Calculations on the V_F× defect (12-fold site) in beta2-ThNa₂F₆ (relative to the pure elements, supercell of 27 atoms) with SevenNet-0 (machine-learned potential) yield an E<sub>f</sub> of 5.58 eV.
Calculations on BaAgSi (space group Immm) with r2SCAN+SOC yield a mean density of states in a window of roughly ±0.2 eV centred on E<sub>F</sub> of 0.605 states/eV per atom.
Calculations on a neutral copper vacancy defect (Vac<sub>Cu</sub>) (next to 2 Ag, 8 Cu and 2 Ir) in IrAgCu<sub>6</sub> (space group P4/mmm) (32-atom cell) with TM yield a mean density of states in a window of roughly ±0.4 eV centred on E<sub>F</sub> of 0.626 states/eV per atom.
With r2SCAN+SOC, we obtain for a neutral yttrium vacancy defect (Vac<sub>Y</sub>) (next to 4 Cu and 4 Pd) in Y<sub>3</sub>PdCu<sub>2</sub> (space group P4/mmm) (24-atom cell) a mean density of states in a window of roughly ±0.4 eV centred on E<sub>F</sub> of 0.679 states/eV per atom.
With r2SCAN+SOC, we obtain for Sc<sub>3</sub>Ru<sub>4</sub>In (space group C2/m) a mean density of states in a window of roughly ±0.4 eV centred on E<sub>F</sub> of 0.817 states/eV per atom.
Calculations on a MnFe<sub>4</sub>Al<sub>3</sub>(110) slab (space group P4/mmm) (4.0 Å film) with PBEsol yield a magnetic moment of 1.41 μB per atom.
Calculations on S substituting for Se in Pd5InSe (space group P4/mmm) (1 in 4) with r2SCAN-L (remark: doubtful: it includes the strain energy of another functional's geometry) yield an energy of substitution of -0.06 eV.
With r2SCAN, we obtain for a Ni<sub>5</sub>Ge(100) slab (space group Cmmm) (7.1 Å film) an average nearest-neighbor distance of 2.404 Å, a z<sub>max</sub> − z<sub>min</sub> of the slab's atomic positions of 5.379 Å and a min. internuclear distance of 2.371 Å.
Calculations on a neutral rhodium antisite on the lanthanum site (Rh<sub>La</sub>) in LaRhCuZn (space group R3m) (32-atom cell) with PBEsol yield a mean density of states in a window of roughly ±0.4 eV centred on E<sub>F</sub> of 0.510 states/eV per atom.
With HSE06, we obtain for a neutral In vacancy in UPdIn (space group P31m) (27-atom cell, from the pure elements) (remark: doubtful: it includes the strain energy of another functional's geometry) an E<sub>f</sub> of 2.86 eV.
Calculations on a SrZnSn<sub>2</sub>(110) slab (space group P2<sub>1</sub>/m) (9.8 Å film) with r2SCAN (remark: doubtful: the cells may differ in a second way, such as a distortion that only some of them made, so their differences needn't come from the stated change) yield a WF of 3.63 eV.
With PBEsol, we obtain for Mg<sub>2</sub>NiCu (space group Fm-3m) a mean density of states in a window of roughly ±0.4 eV centred on E<sub>F</sub> of 0.438 states/eV per atom.
Calculations on the (100) surface of K2NaNbSe4 (space group I-42m) (8.0 Å film) with r2SCAN (remark: doubtful: the cells may differ in a second way, such as a distortion that only some of them made, so their differences needn't come from the stated change) yield a VBM depth below vacuum of 5.99 eV.
Calculations on Sr<sub>2</sub>AsAt (space group R-3m) with PET-MAD-S 1.6 (machine-learned potential) yield a bulk modulus of 25 GPa.
With PBEsol+DMFT, we obtain for Ti<sub>2</sub>Ir<sub>2</sub>Co<sub>2</sub>ZnAl (space group P-4m2) a long-time d-shell moment in the paramagnet (maximum over sites) of 0.451 μ_B and a largest instantaneous d-shell moment m<sub>inst</sub> of 1.567 μ_B.
Calculations on SrAg6As2 (space group P4/mmm) with WC yield a mean density of states in a window of roughly ±0.4 eV centred on E<sub>F</sub> of 0.314 states/eV per atom.